Computed values

LaKGeS4 in P21, No. 4 was studied in DFT-PBE, where its mass per unit volume equals 3.21 g/cm³, its decomposition energy ΔE_d (compound minus competing phases) equals -30 meV atom⁻¹ and its cohesive energy (E_coh) equals 4.33 eV/atom.
Within DFT-r2SCAN, Zr2HfO6 in C2/c, No. 15 is found to have a volume per atom of 11 Å3/atom.
MnCsO2 in C2/c, No. 15 was studied in r2SCAN+U, where its calculated minimum vertical gap between the valence and conduction bands equals 2.96 eV.
MoSBr in F-43m, No. 216 (temperature: 300) was studied in Boltzmann equation in PBEsol, where its average lattice thermal conductivity at 300 K from the Boltzmann transport equation (PBEsol) equals 6.60 W/(m·K).
Within DFT-HSE06, Rb4IBr3 in Pm-3m is found to have a calculated minimum vertical gap between the valence and conduction bands of 5.21 eV.
NiZnF5 in C2, No. 5 was studied in r2SCAN+U, where its net magnetic moment μ equals 0.1 μ_B/atom.
Na2MgSnS4 in P2/m was studied in DFT-r2SCAN, where its mass per unit volume equals 3.25 g/cm³, its decomposition energy ΔE_d (compound minus competing phases) equals 3 meV atom⁻¹ and its cohesive energy (E_coh) equals 3.56 eV/atom.
Within r2SCAN+U, lithium chromium oxide in Cmc21, No. 36 is found to have a calculated minimum vertical gap between the valence and conduction bands of 3.44 eV.
TaHf2LuO8 in P2, No. 3 was studied in DFT-r2SCAN, where its r2SCAN electronic dielectric constant equals 4.40.
CaFeO3 in R3 was studied in r2SCAN+U, where its mass per unit volume equals 4.04 g/cm³ and its decomposition energy ΔE_d (compound minus competing phases) equals 99 meV atom⁻¹.
Ta4Co3 in I-43d was studied in DFT-PBE, where its volume per atom equals 15 Å3/atom.
Within DFT-r2SCAN, Li3CoO3 in P1 is found to have a volume per atom of 8 Å3/atom.